Simulation summary

Crystal & System & Theory & Remark & Mean optical permittivity \\
\hline
t-phase ZrO2 (P42/nmc) with 12.5% Eu (cation-site basis) and 3.12% compensating O vacancies (O-site basis) & relaxed lattice parameters and positions (zero stress), one Zr28Eu4O62 SQS, no configurational averaging & r2SCAN+rVV10 & not checked against measurements; the cell is held, and may deform if free & 4.97 \\
t-phase ZrO2 (P42/nmc) with 6.25% Ho (cation-site basis) and 1.56% compensating O vacancies (O-site basis) & relaxed lattice parameters and positions (zero stress), one Zr30Ho2O63 SQS, no configurational averaging & DFT (PBEsol) & not checked against measurements & 5.51 \\
monoclinic (P21/c) ZrO2 with Pr on 18.8% of the cation sites and compensating vacancies on 4.69% of the O sites & stress-free, one quasi-random Zr26Pr6O61 cell & HSE06 hybrid DFT & not checked against measurements & 4.35 \\
C-substituted o-HfO2 (Pca2₁, polar) with C on 3.12% of anion sites and compensating vacancies on 3.12% of O sites & Hf32C2O60 supercell, zero stress & DFT (PBEsol) & not checked against measurements & 5.88 \\
ZrO2, tetragonal, S.G. P42/nmc, cation sites 6.25% Mg and 6.25% W & relaxed lattice parameters and positions (zero stress), one Zr28Mg2W2O64 SQS, no configurational averaging & DFT-LDA & not checked against measurements; the tetragonal cell is distorted, and is tetragonal only on average & 5.52 \\
tetragonal (P42/nmc) HfO2 with Y on 3.12% of the cation sites and P on 3.12% of the cation sites & stress-free, one quasi-random Hf30YPO64 cell & HSE06 hybrid DFT & not checked against measurements; the tetragonal cell is distorted, and is tetragonal only on average; the cell is held, and may deform if free & 4.36 \\
Ge-doped t-Hf0.75Zr0.25O2 (P42/nmc, 6.25% Ge on cation sites) & relaxed lattice parameters and positions (zero stress), one Hf23Zr7Ge2O64 SQS, no configurational averaging & DFT (PBEsol) & not checked against measurements; the tetragonal cell is distorted, and is tetragonal only on average; the cell is held, and may deform if free & 5.20 \\
tetragonal P42/nmc HfO2 with Gd substituting 12.5% of the cation sites and F substituting 6.25% of the anion sites & relaxed lattice parameters and positions (zero stress), one Hf28Gd4O60F4 SQS, no configurational averaging & r2SCAN+rVV10 & not checked against measurements; the tetragonal cell is distorted, and is tetragonal only on average & 4.56 \\